LDA predicts that the neutral point defect Va_Li (site 3 of 3) in monoclinic Li2MnO3 (36-atom cell) (remark: doubtful) has a net spin moment of the cell of 0.287 μB and a largest spin moment on one atom of 2.454 μB.
r²SCAN predicts that a neutral Si vacancy (site 3 of 5) in GeSi3 [R3] (24-atom cell) (remark: doubtful: the moment doesn't fit the electron count, so bands are partly filled on this k-mesh) has a net spin moment of the cell of 0.771 μB and a largest spin moment on one atom of 0.172 μB.
PBE gives the point defect Al_Ge (next to 1 Ge and 3 Si) in Ge3Si [P63mc] (under -1.6% of biaxial strain in the (0001) plane, 16.7% Al) (remark: doubtful) a net spin moment of the cell of 0.221 μB and a largest spin moment on one atom of 0.117 μB.
LDA gives the point defect Pt_Ni in Cs2NiO2 [I4/mmm] (1 in 5) a net spin moment of the cell of 6 μB and a largest spin moment on one atom of 1.146 μB.
PBEsol gives the neutral point defect Va_Co in CoZnSiO4 [Imma] (28-atom cell) (remark: doubtful: the moment doesn't fit the electron count, so bands are partly filled on this k-mesh) a net spin moment of the cell of 3.144 μB and a largest spin moment on one atom of 2.697 μB.
AM05 predicts that the point defect Cu_Zn (site 2 of 3) in BeZn3O4 [Cm] (16.7% Cu) has a net spin moment of the cell of 1 μB and a largest spin moment on one atom of 0.528 μB.
MS2 gives the neutral point defect Cu_i in SnSi7 [Cmm2] (24-atom cell) (remark: doubtful) a net spin moment of the cell of 0.306 μB and a largest spin moment on one atom of 0.016 μB.
PBE predicts that N substituting for O in LiAlO2 [P41212] (12.5% N) has a net spin moment of the cell of 1 μB and a largest spin moment on one atom of 0.555 μB.
LDA gives V substituting for Hf (site 2 of 3) in Hf3ZrS7Se [P1] (1 in 6) (remark: doubtful) a net spin moment of the cell of 0.999 μB and a largest spin moment on one atom of 0.976 μB.
PBE predicts that the neutral point defect Na_Ti in NaSr2LaTi4O12 [P-42m] (40-atom cell) has a net spin moment of the cell of 3 μB and a largest spin moment on one atom of 0.274 μB.
r²SCAN predicts that the neutral point defect Va_Ga (next to 4 As) in Ga5N2As3 [Cm] (30-atom cell) (remark: doubtful: the moment doesn't fit the electron count, so bands are partly filled on this k-mesh) has a net spin moment of the cell of 0.637 μB and a largest spin moment on one atom of 0.069 μB.
LDA gives a neutral N vacancy (site 1 of 8) in GeSi2N4 [Pm] (28-atom cell) (remark: doubtful: the moment doesn't fit the electron count, so bands are partly filled on this k-mesh) a net spin moment of the cell of 0.792 μB and a largest spin moment on one atom of 0.285 μB.
PBEsol predicts that Al substituting for Ti in TiSnO4 [F-43m] (1 in 4) has a net spin moment of the cell of 1 μB and a largest spin moment on one atom of 0.162 μB.
r2SCAN+D3(BJ) gives the point defect Sc_Mo (site 2 of 4) in Mo4S3Se5 [P3m1] (1 in 12) (remark: doubtful) a net spin moment of the cell of 0.153 μB and a largest spin moment on one atom of 0.058 μB.
WC predicts that In substituting for Mg in CsMgF3 [Pm-3m] (25% In) has a net spin moment of the cell of 0.969 μB and a largest spin moment on one atom of 0.385 μB.
r²SCAN gives the point defect Br_S (next to 3 V) in WVS4 [P-6m2] (25% Br) a net spin moment of the cell of 0.000 μB and a largest spin moment on one atom of 0.000 μB.
PBE predicts that the point defect Cu_Zn (site 1 of 2) in MgZn3O4 [Amm2] (1 in 12) has a net spin moment of the cell of 1 μB and a largest spin moment on one atom of 0.571 μB.
r2SCAN+rVV10 predicts that N substituting for O in RbCOF3 [P21/c] (1 in 4) has a net spin moment of the cell of 1 μB and a largest spin moment on one atom of 0.369 μB.
HSE06 predicts that the point defect In_Zr in reidite (ZrSiO4) (25% In) (remark: doubtful) has a net spin moment of the cell of 0.002 μB and a largest spin moment on one atom of 0.001 μB.
PBE predicts that a vanadium dopant on a silicon site (site 1 of 2) in ZrSi5N8 [I-4] (1 in 10) (remark: doubtful) has a net spin moment of the cell of 0.999 μB.
LDA predicts that the point defect Sn_Al (next to 1 Al and 3 S) in Al2SeS [P-6m2] (1 in 16) (remark: doubtful) has a net spin moment of the cell of 0.000 μB and a largest spin moment on one atom of 0.000 μB.
PW91 gives Bi substituting for Sn (site 1 of 2) in MgCdSn2O6 [R3] (1 in 8) a net spin moment of the cell of 0.926 μB and a largest spin moment on one atom of 0.144 μB.
PBE predicts that the point defect Cu_Zn in Mg2ZnO3 [P-6m2] (1 in 6) has a net spin moment of the cell of 1 μB and a largest spin moment on one atom of 0.563 μB.
PBE gives the neutral point defect Va_Al in AlNbO4 [Cmmm] (under +2% of biaxial strain in the (001) plane ({001} on the underlying tetragonal axes), 24-atom cell) (remark: doubtful: the moment doesn't fit the electron count, so bands are partly filled on this k-mesh) a net spin moment of the cell of 2.724 μB and a largest spin moment on one atom of 0.317 μB.